Simulation summary

[optPBE-vdW] Al3ScN4 in Amm2, no. 38 (remark: doubtful: the cell and its end members may not have kept one structure): ΔH_mix relative to AlN (P42/mnm) and ScN (P42/mnm) = 70.63 meV/atom
[optPBE-vdW] AlSc3N4 in Amm2, no. 38 (remark: doubtful: the cell and its end members may not have kept one structure): ΔH_mix relative to AlN (P42/mnm) and ScN (P42/mnm) = 66.80 meV/atom
[DFT (PBEsol)] ScAlN2 in Cmmm (remark: doubtful: the cell and its end members may not have kept one structure): ΔH_mix relative to AlN (P42/mnm) and ScN (P42/mnm) = 84.89 meV/atom